According to r2SCAN + SOC, n-type conduction in strontium hydride chloride (SrHCl) (No. 129) has a thermopower at 300 K for a doping level of 1e+18 cm⁻³ of -419 μV/K, a thermopower at 300 K for a doping level of 1e+19 cm⁻³ of -227 μV/K and a thermopower at 300 K for a doping level of 1e+20 cm⁻³ of -76 μV/K.
According to r2SCAN+U, FeInF6 (No. 148) has a F_vib(50 K) of 52 meV/atom, a F_vib(100 K) of 49 meV/atom, a F_vib(200 K) of 37 meV/atom, a F_vib(298 K) of 16 meV/atom, a F_vib(600 K) of -88 meV/atom and a F_vib(1000 K) of -283 meV/atom.